Computed values

Compound; Space group; Case; Functional; Remark; Theoretical direct band gap [eV]
AgBiCaSr; F4̄3m; -; B3PW91; doubtful; 0.624
AlGaN2; Pmc21; -; DSH; -; 4.949
Na3AuO; Pm-3m; +1% biaxial strain in the (001) plane; DFT-PBEsol; -; 0.987
Cu₂Ga₂SeTe₃; C2; -; PBEsol+D3(BJ); -; 0.228